DFT results

When LiTlC2O6 (R-3) is calculated with r2SCAN meta-GGA, the electron occupation of the 2p subshell per oxygen atom is 4.7 and the centroid of the occupied O 2p PDOS (E_VBM = 0) is -3.27 eV.
When SnTiMg2O6 (R3) is calculated with r2SCAN meta-GGA, the E_hull is 30 meV/atom, the cohesive energy is 5.59 eV atom⁻¹, the volumetric mass density is 4.86 g/cm³ and the spin-orbit-corrected formation energy per atom is -2.747 eV atom⁻¹.
We ran r2SCAN meta-GGA on Pt3NaO6 (Cmmm) and found that its Pt–O nearest-neighbor distance is 1.97 Å and its Na–O nearest-neighbor distance is 2.36 Å.
We ran HSE06 hybrid DFT on CrCu3Tl2F12 (C2/m) and found that its calculated bandgap is 0.00 eV.